First-principles data

HF-mediated Ge–O cleavage of GeF₃-OSiH₃ in water (cluster model for the oxide of SiGe), extra explicit waters: 3, etchant: 1 M, mechanism: associative by ωB97M-V/SMD//B3LYP-D4 (remark: this method missed its lab check) → activation free energy at 25 °C (largest rise from the reactants or any earlier minimum) 44.6 kJ/mol, log₁₀(k_TST/s⁻¹) per bond (25 °C, [etchant] = 1 M) 5.0
HfO₂:Mg (Pca2₁, 3.12% cation-site substitution, 1.56% of O sites vacant for charge balance), (001) epitaxial film, +1% biaxial strain, alloy modeled by one Hf₃₁MgO₆₃ SQS by r²SCAN+rVV10 → Mg effective coordination number 5.4, average bond length of Mg 2.105 angstrom, Hf effective coordination number 6.7, average bond length of Hf 2.135 angstrom, O effective coordination number 3.4, average bond length of O 2.134 angstrom